compound  symmetry  system  theory  calculated lowest direct bandgap [eV]  experiment
rock-salt CaS  Fm-3m  -  HSE06@PBE  4.410  smallest direct gap 5.3 eV
ZnSe  -  +2% biaxial (001) strain at constant perpendicular cell length  GW (G0W0 from PBE)  2.134  unstrained ZnSe (F-43m): band gap 2.8 eV (bulk)